Computed values

cubic purple gold (space group Fm3̄m), randomly placed Al atoms on Au sites, 17% of Au sites, equivalent to 5.8 per 100 total lattice sites by DFT-PBEsol -> typical distance from Au to the nearest Au 4.24 Å, typical distance from Au to the nearest Al 2.58 Å, typical distance from Al to the nearest Al 2.67 Å